Q: What does LDA give for the (100) surface of Y2ScGe2 (P4/mbm) (3.6 Å film)?
A: The electronic DOS in a window of about ±0.2 eV centered on the Fermi energy is 1.767 states/eV per atom.

Q: What does vdW-DF2 give for Si<sub>3</sub>Ge<sub>2</sub>Sn (Cm)?
A: The harmonic mean of the directional hole effective masses is 0.113 mₑ.

Q: What does LDA give for an AgTlI<sub>2</sub>(100) slab (I4/mcm) (12.3 Å film)?
A: The ionization energy is 6.15 eV.

Q: What does PBEsol give for a neutral missing N atom in Mg3AuN (Pm-3m, cubic) (40-atom cell) (remark: doubtful)?
A: The electronic DOS in a window of about ±0.4 eV centered on the Fermi energy is 0.311 states/eV per atom.

Task: estimate the r2SCAN+SOC result for a CaY<sub>2</sub>Au<sub>2</sub>CuIn<sub>3</sub>(110) slab (Amm2) (3.6 Å film) (remark: doubtful: it includes the strain energy of another functional's geometry).
Answer: surface energy γ 1.11 J m-2

Task: estimate the r2SCAN+D3(BJ) result for a sheet of TaW2S6 (Cm) (2 layers).
Answer: vacuum work function 5.88 eV

Q: What does r2SCAN give for Ag<sub>5</sub>Al<sub>7</sub> (P2/m)?
A: The electronic DOS in a window of about ±0.4 eV centered on the Fermi energy is 0.321 states/eV per atom.

Q: What does HSE06 give for a Pt<sub>2</sub>Ni<sub>5</sub>Ga<sub>2</sub>(110) slab (C2/m) (6.8 Å film) (remark: doubtful: it includes the strain energy of another functional's geometry)?
A: The surface energy γ is 2.07 J m-2.

Q: What does PBEsol+D3(BJ) give for Ge substituting for Bi (site 2 of 2) in CsRbBi2S4 (C2) (25% Ge)?
A: The theoretical maximum bandgap in the neighbourhood of the Fermi energy is 1.731 eV and the theoretical occupied-unoccupied gap is 0.000 eV.

Q: What does PBEsol give for Pt3AuB4 (C222)?
A: The formation energy is 0.05 eV/atom.

Task: estimate the r2SCAN result for ScCoSn4 (Fmmm).
Answer: unit cell dimension a 9.037 Å, b 9.037 Å and cell length c 12.75 Å

Q: What does HISS+SOC give for an YAuSi(11-20) slab (P6<sub>3</sub>mc) (4.3 Å film) (remark: doubtful: it includes the strain energy of another functional's geometry)?
A: The surface energy γ is 1.46 J m-2.

Q: What does r2SCAN give for a (001) film of ErTiGe (about 8 Å thick, with Y for the outermost Er)?
A: The electronic DOS in a window of about ±0.2 eV centered on the Fermi energy is 0.650 states/eV per atom.

Task: estimate the HISS result for a VAlO<sub>3</sub>(100) slab (P2<sub>1</sub>/m) (14.7 Å film) (remark: not the ground state; doubtful: it includes the strain energy of another functional's geometry).
Answer: surface energy γ 1.73 J m-2

Task: estimate the HSE06 result for GeSiO<sub>4</sub> (P222<sub>1</sub>).
Answer: unit cell dimension a 5.033 Å, b 7.525 Å and cell length c 4.993 Å

Q: What does PET-OMAD-S (machine-learned potential) give for Ta<sub>5</sub>Mo<sub>2</sub> (R-3m)?
A: The B<sub>0</sub> is 196 GPa.

Task: estimate the r2SCAN-L result for a neutral Se-site vacancy (VSe) (site 1 of 2) in MgCd<sub>7</sub>Se<sub>3</sub>Te<sub>5</sub> (Cm) (32-atom cell).
Answer: theoretical maximum bandgap in the neighbourhood of the Fermi energy 1.132 eV and theoretical occupied-unoccupied gap 1.132 eV

Q: What does r2SCAN give for an ultrathin sheet of WMoSe<sub>2</sub>Te<sub>2</sub>?
A: The E<sub>vac</sub> − E<sub>CBM</sub> is 3.90 eV.

Q: What does PBEsol give for CdHg<sub>2</sub>Mg<sub>2</sub>S<sub>4</sub>Se (Imm2)?
A: The formation energy is -0.66 eV/atom.

Task: estimate the SevenNet-l3i5 (machine-learned potential) result for the (100) surface of ZrNi2In5 (I4/mmm) (10.8 Å film).
Answer: surface energy γ 0.73 J m-2

Q: What does rev-vdW-DF2 give for Ca<sub>3</sub>Ga<sub>2</sub>Ge<sub>4</sub> (C2/m)?
A: The electronic DOS in a window of about ±0.4 eV centered on the Fermi energy is 0.222 states/eV per atom.

Q: What does r2SCAN give for a Pd substitutional (PdCr) (12-fold site) in delta-chromium metal (1 in 32)?
A: The unit cell dimension a is 4.523 Å, the average distance from the impurity site to the 12 nearest atoms is 2.581 Å and the change in average atomic volume is 0.953 %.

Q: What does PBEsol give for post-perovskite magnesium metasilicate?
A: The theoretical E<sub>g</sub> is 4.95 eV.
As measured, MgSiO3 (enstatite, Pbca) has a band gap of 8.8 eV (300 K, normal-incidence specular reflectance).

Q: What does BEEF-vdW give for a neutral F vacancy (site 1 of 3) in AgCu4F8 (C2/m) (26-atom cell)?
A: The net spin magnetization integrated over the cell is 4.7 Bohr magnetons and the highest spin moment of any atom is 0.662 Bohr magnetons.